Computed values

| formula | symmetry | system | functional | remark | result |
|---|---|---|---|---|---|
| single Nb atom on freestanding 1T-HfSe2 monolayer with two Se vacancies at nearest sites on opposite faces | - | - | HSE06+rVV10 on r2SCAN+rVV10 geometries | the same calculation in r2SCAN+rVV10 missed its lab check; the empty opening is metastable | adsorption energy at the most stable site, relative to the isolated atom (positive = bound) 5.19 eV; transition-state energy for penetration relative to the free atom -3.75 eV; energy of the most strongly bound site measured from the adatom state on the pristine sheet -1.05 eV; E_TS for penetration vs. adatom on the pristine sheet 0.39 eV |
| short-circuited Pt(001)/BaTiO3(001)/Pt(001) capacitor with a tetragonal P4mm film | - | 17 cation planes thick, ending in TiO2, fcc Pt strained to fit the film, abrupt single-domain model, with Hf in place of all the outermost cations at its top interface, polarized toward the top interface, reached by spontaneous reversal from the opposite polarity | PBEsol on r2SCAN+rVV10 geometries | not checked against measurements; a band edge may be pinned at the Fermi level; carriers spilled into the film in r2SCAN+rVV10, so barriers and fields reflect a pinned band edge, not the interface in the reference capacitor | shift of the top interface's electron barrier from the stoichiometric interface's (with the stoichiometric capacitor polarized the opposite way) 0.15 eV |
| SiH2I2_ad on the NiSi(111) facet terminated by both Ni and Si and already bearing I adatoms at an areal density of 5.2 nm⁻² | - | surface cell area 1.16 nm² | optB88-vdW//rev-vdW-DF2 | the same calculation in rev-vdW-DF2 missed its lab check on clean surfaces; it may split as it lands | adsorption energy ΔE_ads (exothermic negative) -0.55 eV |
| the gas-phase protolysis Cu(hfac)(cod) + HI → Cu(cod)I + Hhfac | - | Hhfac: hexafluoroacetylacetone (enol), cod: 1,5-cyclooctadiene, hfac: hexafluoroacetylacetonate | ωB97M-V//ωB97X-D3(BJ) | this method missed its lab check on activation energies | enthalpy of activation at 298 K (singlet pathway, from separated reactants) 8.7 kJ/mol |
| a-In–Ga–Zn–O with cation ratio In:Ga:Zn = 3:1:1 | - | O atom (bonded to 2 In, 1 Ga and 1 Zn; 3.55 Å from the defect) at interstitial H (charge -1; as a hydroxyl; nearest metals In at 2.6 Å, Zn at 2.8 Å, In at 2.8 Å, In at 2.9 Å and In at 3.0 Å) | r2SCAN | such values missed their lab check; a learned potential made the glass; it may ionize in a larger cell; metals trap two of the electrons, and in HSE06 such forms are almost never as stable as charge +1; includes a lasting rearrangement of the glass | oxygen-17 quadrupolar coupling C_Q -2.26 MHz; electric field gradient asymmetry parameter 0.45 |
| clean (110) surface of molybdenum | - | band of the symmetric Mo-B stretch of B bonded to four Mo (one mode per cell) at the reacting site after the step BH3 → BH2* + H*, cell area 1.1 nm² | PBEsol | such values missed their lab check in r2SCAN+rVV10; the product may have lower forms | harmonic vibrational wavenumber ν̃ 543 cm-1 |
| orthorhombic (Pca2_1) Hf0.5Zr0.5O2(001) ferroelectric capacitor with Ti-terminated TiN(111) electrodes at zero bias | - | 8 cation planes thick, ordered alloy, rock-salt TiN strained to fit the film, abrupt single-domain model, polarization counted from cubic fluorite, polarized from bottom to top, with one O vacancy between cation planes 2 and 3 from the bottom, on a site that is fourfold in the bulk, one per 79 Å², neutral cell, planes counted from the interface that the polarization points away from | r2SCAN+rVV10 | not checked against measurements; the film became distorted at an interface | DOS at the Fermi level in cation layer 7 0.061 per eV per cation; DOS at the Fermi level in cation layer 8 0.33 per eV per cation |
| ZrO2(-111) (monoclinic, hydroxylated, bridging OH at 4.5 nm⁻²) | - | surface Zr atom (bonded to 6 O, and to O of the adsorbate; 1.6 Å below the adsorbate-free surface's top heavy atom) beside intact adsorbed W(CO)6, areal coverage of 0.75 per square nanometer | r2SCAN on r2SCAN+rVV10 geometries | - | Zr Bader charge (ground state) 2.63 e; Zr Bader charge (core-hole state, incl. hole charge) 2.70 e |
| low quartz (silica) | - | defect pair of Li in an interstitial position and Zr incorporated on the Si sublattice, minimum-energy configuration at every charge state | DD-r2SCAN | the supercell may bias an open shell's anisotropy; not checked against measurements | P_min (q = 0), lowest principal value of the elastic dipole tensor P_ij (P > 0 for expansion) 2.7 eV; middle principal value of the elastic dipole tensor P_ij at q = 0 (positive = expands the crystal) 6.1 eV; elastic dipole tensor, max. principal value (q = 0, > 0 for expansion) 19.5 eV |
| gas-phase reaction SiCl(CH3)3 + CH3SH → Si(CH3)3(SCH3) + HCl | - | - | PBE0-D3(BJ)//ωB97X-D3(BJ) | - | enthalpy of reaction at 298 K 46.1 kJ/mol |
| H_i in a-InGaSnZnO (In:Ga:Sn:Zn = 2:1:1:2) | - | S5 (145-atom structural model) | HSE06 (relaxed in HSE06) + transition-state theory with r2SCAN prefactors | a learned potential made the glass; the activation energy is too high, to judge by measurements on In-Ga-Zn oxides | E_a of defect diffusion in charge state +1, 100–400 °C 1.31 eV; log D_0 (base 10, D_0 in cm²/s) from the Arrhenius relation D = D_0 exp(-E_a/kT), q = +1, 100 to 400 °C -0.8 |
| ruthenium monosilicide | Pm-3m, No. 221 | vanadium impurity atoms dissolved, chemical potentials bounded by the elemental phases or spontaneous vacancy formation, competing compounds not considered | optB86b-vdW on r2SCAN geometries | the same calculation in r2SCAN missed its lab check; the lone guest isn't fully relaxed; this route is in doubt | Ru-rich equilibrium activation enthalpy of diffusion via V_Ru, with its most stable site as the zero of energy 4.96 eV; equilibrium E_a for Ru-vacancy-assisted diffusion from the ground-state site, Si-rich 3.92 eV |